Computed values

- F6 Na1 V2 (space group No. 31): r2SCAN+U E_form -3.1 eV/atom
- F4 Mn1 Ni1 (space group No. 13): r2SCAN+U net magnetic moment μ 0.5 μB per atom